DFT results

Calculations on a Si-on-In substitution in Ag₂BiInS₄ (space group Pmn2₁, orthorhombic) (1/4 substitution) with r2SCAN yield a substitutional energy of 0.39 eV.

Calculations on a Zn-on-Zr substitution in ZrO₂ (zirconium oxide) (space group P4₂/nmc, tetragonal) (1/8 substitution) with LDA (remark: doubtful: it includes the strain energy of another functional's geometry) yield a substitutional energy of 10.76 eV.